[HSE03] (101̄0)-oriented Ba₇Sr₄Ca surface (space group P3̄m1), 17.5 Å thick film: WF = 2.34 eV
[DFT (LDA)] (010)-oriented Y₆CSe₅ surface (space group C2/m), 5.9 Å thick film: WF = 3.00 eV